Calculated properties

## amorphous CaMgSi2O6, reaction Ca-O + H2 → Ca-H + H-O of one molecule with one Ca-O bond, at one 2.47 Å bond picked as typical, with the attacked Ca bonded to 5 O, and the leaving O to 1 Si, 2 Mg and 1 Ca at angles of 92°, 97° and 117° to the bond
rev-vdW-DF2 on r2SCAN+rVV10 geometries results
remark: barely checked against measurements; a learned potential made the glass; other bonds change too; probably about 0.2 eV too low, to judge by coupled cluster on molecules; the search is unsure in glasses with a metal; includes a lasting rearrangement of the glass
transition-state energy (relative to the free gas and the empty glass): 2.69 eV

## Si-rich hydrogenated amorphous silicon nitride (a-SiN:H, 13 at.% H, Si₅₂N₅₆H₁₆ supercell), reaction Si-H + H2 → Si-H + H2 of one molecule with one Si-H bond, one representative 1.48 Å bond, attacked Si coordinated by 1 H and 3 N, leaving H by 1 Si
PBE0-D3(BJ) on r2SCAN+rVV10 geometries results
remark: barely checked against measurements; the glass is a bond-switching model; other bonds change too; probably about 0.2 eV too low, to judge by coupled cluster on molecules
transition-state energy (relative to the free gas and the empty glass): 2.38 eV
activation barrier (from the molecule's lowest state beside the bond): 2.53 eV

## amorphous Si3N4 with 4.3 NH2 and 4.3 NH per nm², etch step (*N)2(*NH)Si(NH2) + HF(g) + HF(g) → (*N)2SiF(NH2)···*NH2 + HF(g) (HF adding across the Si-N back bond (to *NH), with a second HF as the proton's relay), at the Si that starts bonded to N at 1.71, N at 1.71, N at 1.81 and N at 1.85 Å, 1.16 nm² cell
rev-vdW-DF2//r2SCAN+rVV10 results
remark: r2SCAN+rVV10 missed its lab check on barriers; a higher saddle may lie on the way; its edge-sharing tetrahedra may be unusually reactive; one patch of a glass that a learned potential made; one site of one small amorphous model; other bonds change too; the saddle covers only a later part of the step; the surface is metastable, as it has a lower form
transition-state energy (relative to the separated reactants): -0.71 eV

## glassy GeSe, reaction Ge-Ge + NH3 → Ge-NH2 + H-Ge of one molecule with one Ge-Ge bond, selected typical bond: 2.47 Å, target Ge coordination: 2 Se and 2 Ge, leaving Ge coordination: 2 Se and 2 Ge, angles to the bond at the leaving atom: 91°, 102°, 151°
PBE0-D3(BJ) on r2SCAN+rVV10 geometries results
remark: barely checked against measurements; a learned potential made the glass; probably about 0.2 eV too low, to judge by coupled cluster on molecules
transition-state energy (relative to the free gas and the empty glass): 2.14 eV
activation barrier (from the molecule's lowest state beside the bond): 2.26 eV